MnPtNi$_{4}$ (P2/m) by HSE06 -> V/N 12.6 Å3/atom
SrCa$_{2}$Ga (P4/mmm) by LDA -> calculated band gap E$_{g}$ 0.00 eV